DFT results

At the PBEsol level, an arsenic atom occupying a bismuth lattice site (8-fold site) in CuHf2Bi3 [P-4m2, No. 115] (substituted fraction x = 1/12) shows a substitutional energy of -0.8 eV.

According to HSE06, Al substituting for Si in YPt2Si [Pnma] (1 in 8) has a substitutional energy of -0.1 eV.

At the PBEsol level, As substituting for Si (6-fold site) in Nb10Si7 [P-31m] (1 in 14) shows a substitutional energy of 0.0 eV.

According to PBEsol, a tantalum atom occupying a zirconium lattice site in ZrNbW4 [F-43m, No. 216] (substituted fraction x = 1/4) has a substitutional energy of 0.7 eV.